Simulation summary

crystal & case & method & remark & O vacancy filling energy relative to ½Cl$_2$ (q = 0 empty, q = +1 filled, E$_F$ at the CBM, negative if exothermic) [eV] & O vacancy filling energy relative to ½Cl$_2$ (q = +2 empty, q = +1 filled, E$_F$ at the CBM, negative if exothermic) [eV] \\
\hline
chlorine incorporated in place of oxygen in an amorphous InGaZnO$_4$ network quenched at 3 kelvin per picosecond & original O-site coordination: Ga, Zn and In at 1.87, 2.06 and 2.12 Å, respectively & DD-PBE0 & a learned potential made the glass; not checked against measurements; one site in one model & -2.03 & -2.99 \\